First-principles data

- SrMg4Sn2 (P42/mnm), dilute solid solution of aluminum: r2SCAN (remark: it replaces Sn) solution enthalpy at the solid solubility limit 0.33 eV, ΔV -4.0 Å³ per solute atom